{"formula": "FeYCaBa7", "sg": "R-3m, No. 166", "xc": "DFT-r2SCAN", "mass per unit volume [g/cm3]": 3.50, "crystal binding energy relative to isolated atoms [eV atom⁻¹]": 2.49}
{"formula": "IrMgSi", "sg": "Pnma, No. 62", "xc": "DFT-r2SCAN", "mass per unit volume [g/cm3]": 8.81, "crystal binding energy relative to isolated atoms [eV atom⁻¹]": 5.26, "DOS(E_F) [per eV per atom]": 0.348}